At the HSE06 + spin-orbit coupling level, the AlP/GaAs interface, pseudomorphic on GaAs(001) shows a CBO (GaAs relative to AlP) of 0.337 eV, a VBO (AlP relative to GaAs) of -0.919 eV, a calculated E$_g$(AlP) of 1.886 eV and a calculated E$_g$(GaAs) of 1.304 eV.

At the r²SCAN+rVV10 level, Re(0001) on a ZnF$_2$(100) substrate (remark: the interface didn't stay intact) shows an interface spacing of 1.69 angstrom.

At the r²SCAN+rVV10 level, InSe(0001) [P6$_3$/mmc]/CaI$_2$(0001) shows a work of interfacial separation of 0.17 J/m², a shortest interatomic distance across the interface of 3.83 angstrom and an interface dipole of 0.15 eV.

At the r²SCAN+rVV10 with HSE06 band edges level, a La$_2$Zr$_2$O$_7$(110)/cubic PbTiO$_3$(110) junction shows a VBO (La$_2$Zr$_2$O$_7$ relative to PbTiO$_3$) of -0.77 eV and a CBO (La$_2$Zr$_2$O$_7$ relative to PbTiO$_3$) of 2.07 eV.

According to r²SCAN+rVV10, cubic CdS(100)/CdGeAs$_2$(100), coincidence cell 3 has a work of separation (WoS) of 1.33 J/m², a shortest interatomic distance across the interface of 2.35 angstrom and an interface dipole of -0.20 eV.

According to r2SCAN, the MgRh/Ge(111) contact has a specific interfacial energy of -0.21 J/m².

According to r²SCAN with HSE06 band edges, the Pt$_3$Ga/4H-SiC(000$\bar{1}$) contact (remark: this method failed its lab check) has an n-SBH of 1.21 eV and a p-SBH of 1.92 eV.

According to HSE06 + spin-orbit coupling, the In$_{0.5}$Al$_{0.5}$As$_{0.375}$Sb$_{0.625}$/AlSb interface, pseudomorphic on InAs(001) has a CBO (AlSb relative to In$_{0.5}$Al$_{0.5}$As$_{0.375}$Sb$_{0.625}$) of 0.377 eV, a VBO (In$_{0.5}$Al$_{0.5}$As$_{0.375}$Sb$_{0.625}$ relative to AlSb) of 0.048 eV, a calculated E$_g$(In$_{0.5}$Al$_{0.5}$As$_{0.375}$Sb$_{0.625}$) of 0.995 eV and a calculated E$_g$(AlSb) of 1.419 eV.

According to r²SCAN+rVV10, NaTmS$_2$(10$\bar{1}$4)/Ag$_2$SeO$_4$(011) has a work of interfacial separation of 0.95 J/m², a shortest interatomic distance across the interface of 2.20 angstrom and an interface dipole of -0.41 eV.

At the r²SCAN+rVV10 level, F-43m BeTe(111)B on Pmn21 Cu2HgSiSe4(010) shows a work of interfacial separation of 0.66 J/m², a shortest interatomic distance across the interface of 2.15 angstrom and an interface dipole of -0.11 eV.

At the r²SCAN with HSE06 band edges level, the C$_{49}$-TiSi$_2$/N-terminated diamond(111) contact (remark: this method failed its lab check) shows an n-SBH of 1.91 eV and a p-SBH of 3.39 eV.

At the r2SCAN level, a crystalline PdV electrode on amorphous Al$_2$O$_3$, with 4.5 O/nm² at the interface (remark: a learned potential made the glass) shows a work function of the separated electrode of 5.310 eV and an unrelaxed W$_{sep}$ of 2.361 J/m².

According to r²SCAN+rVV10, Pd$_3$Te$_2$(110)/RbLuS$_2$(0001) (remark: this method failed a lab check: work of separation) has a work of interfacial separation of 0.52 J/m².

At the r2SCAN level, VGe2 on AlP(001) shows a specific interfacial energy of 1.20 J/m².

According to r²SCAN+rVV10, Ba$_3$GeO(010)/Tb$_2$O$_2$Te(102) has a work of interfacial separation of 1.15 J/m², a shortest interatomic distance across the interface of 2.12 angstrom and an interface dipole of -0.54 eV.

According to r²SCAN+rVV10, monoclinic HfO$_2$(10$\bar{1}$)/Ir(100) (remark: this method missed its lab check) has a static dielectric constant ε$_⊥$ of the film perpendicular to its plane of 16.2.

At the r2SCAN level, largely disordered RuZr on amorphous HfSiO4 with 2 O/nm² between them (remark: a learned potential made the glass) shows a work function of the separated electrode of 3.565 eV and an unrelaxed W$_{sep}$ of 2.524 J/m².

According to r²SCAN+rVV10, P63/mmc Ta2AlC(0001) on Pnma SrSnO3(001) (remark: this method failed a lab check: work of separation) has a work of interfacial separation of 3.95 J/m².

At the r²SCAN+rVV10 level, Pm-3m RbCaF3(100) on P-3m1 PtS2(0001) shows a work of interfacial separation of 0.30 J/m², a shortest interatomic distance across the interface of 2.98 angstrom and an interface dipole of -0.14 eV.

According to r²SCAN+rVV10, hexagonal Si$_3$N$_4$(10$\bar{1}$0)/WC(10$\bar{1}$1) (remark: an idealized interface; this method failed its lab check) has an inverse interfacial capacitance density including ionic relaxation of -0.9 m²/F and an interface contribution to EOT (relaxed ions) of -0.3 angstrom.

According to r2SCAN, amorphous SiO2/largely crystalline HfO2 with an oxide layer of 50% Sm and 50% Sr (remark: a learned potential made the glass) has a V$_{th}$ shift of -0.923 V, an added thickness of 2.667 angstrom and a (E − E$_{crystalline}$ oxide) per cation of -0.697 eV.

At the r²SCAN+rVV10 with HSE06 band edges level, GeSe on InSe shows a CBO (GeSe relative to InSe) of 0.881 eV.

At the r²SCAN with HSE06 band edges level, a crystalline Al$_3$W electrode on amorphous HfO$_2$, with 4.5 O/nm² at the interface (remark: a learned potential made the glass; doubtful) shows a p-SBH of 4.369 eV.

According to r²SCAN+rVV10 with HSE06 band edges, a ZnCl$_2$(110)/B$_4$C(010) junction has a VBO (ZnCl$_2$ relative to B$_4$C) of -2.98 eV and a CBO (ZnCl$_2$ relative to B$_4$C) of -1.20 eV.